DFT results

Within r2SCAN, a germanium-for-silicon substitution (GeSi) (site 3 of 4) in orthorhombic In1 La1 Pt1 Si2 (Pmm2) (with 25% germanium) is found to have a density of states within about 0.4 eV of the Fermi energy of 0.326 states/eV per atom.
Within optB86b-vdW, a neutral O interstitial in L10 PdPt (P4/mmm) (32-atom cell) (remark: doubtful) is found to have a density of states within about 0.4 eV of the Fermi energy of 1.407 states/eV per atom.